Formula & System & Theory & Result \\
\hline
Si(110), with one H on each top Si atom & etch step (*Si)(*SiH)2SiF + H2O(g) → (*SiH)2SiF(OH) + *SiH (H2O breaking the Si-Si back bond), 1.25 nm² cell & r2SCAN+rVV10 & length of the new Si-O bond in the product 1.64 Å; length of the new Si-H bond in the product 1.49 Å \\
α-cristobalite SiO2(101) with 2.4 OSiMe3 and 2.4 OH per nm² & reaction O-H* + SiMe3(NMe2) → O-SiMe3* + HNMe2 (first ligand exchange), surface cell area 1.63 nm² & r2SCAN+rVV10 & length of the new Si-O bond in the product 1.66 Å \\